DFT results

[r²SCAN + Landauer transport] Mn at the Σ9 (114)[1-10] symmetric tilt boundary in face-centred cubic Cu, substituted for Cu, areal solute concentration 3.69 atoms/nm² (remark: this method missed its lab check on pure metals' clean boundaries; a lower structure may exist; what a magnetic solute adds depends strongly on the functional; may not be converged): AR_↑ = 0.255 fΩ m², spin-down areal resistance = 0.593 fΩ m²